Computed values

| compound | space group | system | functional | result |
|---|---|---|---|---|
| zinc-blende GaSb | F-43m | +1.5% biaxial strain in the (110) plane | PET-OMAD-S (machine-learned potential) | energy difference ΔE with respect to the unstrained lattice 3.808 meV/atom; average in-plane stress (σxx + σyy)/2 (tensile > 0) 1.418 GPa |
| antifluorite Mg₂Si | - | +2.4% uniaxial strain along [111], other dimensions held | DFT (PBE) | energy difference ΔE with respect to the unstrained lattice 4.205 meV/atom; uniaxial tensile stress (negative in compression) 2.505 GPa |
| 2H-CSi | - | +3% biaxial strain in the (0001) plane, other dimensions held | PET-MAD-S 1.6 (machine-learned potential) | energy difference ΔE with respect to the unstrained lattice 31.16 meV/atom; average in-plane stress (σxx + σyy)/2 (tensile > 0) 15.20 GPa |
| AlAsBN | R3m | +2.4% biaxial strain in the (10-10) plane | PET-OMAD-S (machine-learned potential) | energy difference ΔE with respect to the unstrained lattice 14.33 meV/atom; average in-plane stress (σxx + σyy)/2 (tensile > 0) 7.481 GPa |
| GeSi₃ | P4̄m2 | +3.6% biaxial strain in the (110) plane, other dimensions held | DFT (PBEsol) | energy difference ΔE with respect to the unstrained lattice 31.33 meV/atom; average in-plane stress (σxx + σyy)/2 (tensile > 0) 6.275 GPa |
| rock-salt YAs | Fm-3m | -4.5% biaxial strain in the (001) plane | PET-OMat-S (machine-learned potential) | energy difference ΔE with respect to the unstrained lattice 69.88 meV/atom; average in-plane stress (σxx + σyy)/2 (tensile > 0) -11.26 GPa |
| RbO3Br | R3m | +0.5% biaxial strain in the (0001) plane | WC | energy difference ΔE with respect to the unstrained lattice 0.100 meV/atom; average in-plane stress (σxx + σyy)/2 (tensile > 0) 0.209 GPa |
| ZB InP | - | -1.5% uniaxial strain along [001] | GFN1-xTB (tight binding) | energy difference ΔE with respect to the unstrained lattice 0.861 meV/atom; uniaxial tensile stress (negative in compression) -0.696 GPa |
| InAl2P2As | I-4m2 | -3% biaxial strain in the (001) plane | DFT (PBEsol) | energy difference ΔE with respect to the unstrained lattice 14.64 meV/atom; average in-plane stress (σxx + σyy)/2 (tensile > 0) -3.525 GPa |
| spinel Mg₂O₄Si | - | +1.6% biaxial strain in the (001) plane | rigid-ion Morse (force field) | energy difference ΔE with respect to the unstrained lattice 4.638 meV/atom; average in-plane stress (σxx + σyy)/2 (tensile > 0) 4.639 GPa |
| MgO₂Zn | R3̄m | +0.8% uniaxial strain along [1-100] | rigid-ion Morse (force field) | energy difference ΔE with respect to the unstrained lattice 0.496 meV/atom; uniaxial tensile stress (negative in compression) 2.093 GPa |
| 1T-SSeSn | - | +2% biaxial strain in the (0001) plane | SevenNet-l3i5+D3(BJ) (machine-learned potential) | energy difference ΔE with respect to the unstrained lattice 6.747 meV/atom; average in-plane stress (σxx + σyy)/2 (tensile > 0) 2.097 GPa |
| cubic CaF₂ | - | +1.5% uniaxial strain along [001], other dimensions held | r2SCAN meta-GGA | energy difference ΔE with respect to the unstrained lattice 0.251 meV/atom; uniaxial tensile stress (negative in compression) 2.539 GPa |
| Al2AsSb | P-4m2 | +1% biaxial strain in the (001) plane | DFT (PBE) | energy difference ΔE with respect to the unstrained lattice 1.528 meV/atom; average in-plane stress (σxx + σyy)/2 (tensile > 0) 0.882 GPa |
| sphalerite (SZn) | - | -3% biaxial strain in the (001) plane, other dimensions held | DFT (PBEsol) | energy difference ΔE with respect to the unstrained lattice 22.77 meV/atom |
| B2 ZrRu | Pm-3m | +1.5% biaxial strain in the (001) plane | PET-MAD-S 1.6 (machine-learned potential) | energy difference ΔE with respect to the unstrained lattice 8.436 meV/atom; average in-plane stress (σxx + σyy)/2 (tensile > 0) 5.116 GPa |
| marcasite-type As₂Ru | - | -1% biaxial strain in the (001) plane | PET-MAD-S 1.6 (machine-learned potential) | energy difference ΔE with respect to the unstrained lattice 4.273 meV/atom; average in-plane stress (σxx + σyy)/2 (tensile > 0) -4.148 GPa |
| GaInN₂ | P4̄m2 | +2.4% uniaxial strain along [001], other dimensions held | DFT (PBEsol) | energy difference ΔE with respect to the unstrained lattice 4.523 meV/atom |
| MgBe2N2 | P-3m1 | +0.5% uniaxial strain along [0001] | DFT (PBEsol) | energy difference ΔE with respect to the unstrained lattice 0.171 meV/atom; uniaxial tensile stress (negative in compression) 1.961 GPa |
| GePtZr | F4̄3m | -3% uniaxial strain along [110] | PW91 | energy difference ΔE with respect to the unstrained lattice 9.125 meV/atom; uniaxial tensile stress (negative in compression) -4.765 GPa |
| T2-MgAl2C2 | P-3m1 | +1% uniaxial strain along [11-20] | DFT (PBE) | energy difference ΔE with respect to the unstrained lattice 0.833 meV/atom; uniaxial tensile stress (negative in compression) 2.364 GPa |
| β-cristobalite O₂Si | I4̄2d | -1% uniaxial strain along [001] | PET-OMAD-S+D3(BJ) (machine-learned potential) | energy difference ΔE with respect to the unstrained lattice 0.288 meV/atom; uniaxial tensile stress (negative in compression) -0.643 GPa |
| argutite (GeO₂) | - | +3% biaxial strain in the (100) plane | PET-OMAD-S (machine-learned potential) | energy difference ΔE with respect to the unstrained lattice 20.33 meV/atom; average in-plane stress (σxx + σyy)/2 (tensile > 0) 11.33 GPa |
| NaCl-type OSr | - | +1% biaxial strain in the (111) plane | rigid-ion Morse (force field) | energy difference ΔE with respect to the unstrained lattice 1.181 meV/atom; average in-plane stress (σxx + σyy)/2 (tensile > 0) 1.099 GPa |